- rearranged form of amorphous InGaZnO4 with OH, after adsorbing 1.7 HCl per nm², removal of one surface atom as ZnCl2(g), 1.16 nm² cell: rev-vdW-DF2//r²SCAN+rVV10 (remark: not checked against measurements; a rebuilt layer, which a real surface needn't reach; an upper bound; one patch of a glass that a learned potential made) lowest-energy removal cost among the sites examined, any ligands taken off the surface 3.72 eV